Computed values

According to r²SCAN+rVV10, Be4PoSe3 (#6) has a V/N of 18.9 Å³/atom.